Calculated properties

Ti2Al4C5 (0001) surface in R-3m; DFT (r2SCAN); workfunction 3.88 eV
Li6Nb7O14 (0001) surface in P63/m; DFT (r2SCAN); workfunction 1.72 eV
CrB-type HfAl in Cmcm, (112) surface; DFT (r2SCAN); workfunction 4.01 eV
PdInGa (210) surface in F-43m; DFT (r2SCAN); workfunction 4.17 eV
LaNiSb (10-13) surface in P63/mmc, no spin; DFT (r2SCAN); workfunction 2.72 eV
LiSn4Se8 (22-3) surface in C2/m; DFT (r2SCAN); workfunction 5.00 eV
ZrRuBeSi (110) surface in F-43m; DFT-PBEsol; workfunction 3.87 eV
FeCuAl2 in Fm-3m, (111) surface; DFT (r2SCAN); workfunction 4.50 eV
V2MoC3 (131) surface in C2/m; DFT (r2SCAN); workfunction 4.27 eV
Lu5Pd2Cu2 (001) surface in I4/mmm; DFT (r2SCAN); workfunction 3.51 eV
SrCuGa (210) surface in P213; DFT (r2SCAN); workfunction 3.34 eV
CuAl (011) surface in Pmma; DFT (r2SCAN); workfunction 4.51 eV
ZrTi4N5 (310) surface in I4/m; DFT (r2SCAN); workfunction 2.57 eV
NdCu3Ni4O12 in Immm, (001) surface; DFT (r2SCAN); workfunction 4.78 eV
AgAu2 (01-11) surface in P-3m1; DFT (r2SCAN); workfunction 4.88 eV
Mg2Ti2C (0001) surface in P-3m1; DFT (r2SCAN); workfunction 4.23 eV
Mo2ReAl (110) surface in Fm-3m; DFT (r2SCAN); workfunction 4.69 eV
TaAgAl (001) surface in P2/m; DFT (r2SCAN); workfunction 4.43 eV
MnRhP (10-10) surface in P-62m; DFT (r2SCAN); workfunction 4.32 eV
Y5Ir4Ge10 (101) surface in P4/mbm; DFT (r2SCAN); workfunction 4.07 eV
TaW4 (215) surface in I4/mmm; DFT (r2SCAN); workfunction 4.20 eV
HfGe in I41/amd, (112) surface; DFT (r2SCAN); workfunction 4.20 eV
orthorhombic CuTe (001) surface; r2SCAN+rVV10; workfunction 4.66 eV
β-NbPd3 (011) surface; DFT (r2SCAN); workfunction 4.65 eV